Crystal & Case & Theory & Remark & log10 of the rate coefficient for desorption of the gaseous product in s⁻¹ at 250 °C \\
\hline
amorphous SiO₂ surface bearing 4.1 OH groups per nm² & reaction [C2H3O2]* + Mo(cht)(CO)3 → [C2H3O2]Mo(cht)(CO)2* + CO (Mo(cht)(CO)3 = tricarbonyl(cycloheptatriene)molybdenum) at a full inhibitor layer of acetic acid (bound by AcOH + OH* → C2H3O2* + H2O; 3.4 per nm²), less one molecule per cell,, A = 1.45 nm², P = 10 Pa & transition-state theory on optB88-vdW//r2SCAN+rVV10 & not checked against measurements; one patch of a glass that a learned potential made; the slab has a lower form; with estimated vibrations & 12.6 \\
a-Si₃N₄ with 4.3 NH₂/nm² and 4.3 NH/nm² & reaction N-H* + HBpin → N-B(pin)* + H2 (HBpin = pinacolborane), A = 1.16 nm², P = 10 Pa & transition-state theory on ωB97M-V//r2SCAN+rVV10 & not checked against measurements; its edge-sharing tetrahedra may be unusually reactive; one patch of a glass that a learned potential made; the slab has a lower form & 12.5 \\